{"formula": "Fe₂Pt₂PdNi₃", "sg": "Pmm2, #25", "case": "uniaxial [001] strain of -4.5%", "xc": "vdW-DF-cx", "magnetic moment [μB/atom]": 1.14}